Calculated properties

Task: estimate the PBEsol result for Sr₂Cu₂SnSe₅ [#12].
Answer: density of states within about 0.2 eV of the Fermi level 0.289 states/eV per atom

Q: What does LDA give for Zr₅Cu₃ [#123]?
A: The density of states within about 0.2 eV of the Fermi level is 0.809 states/eV per atom.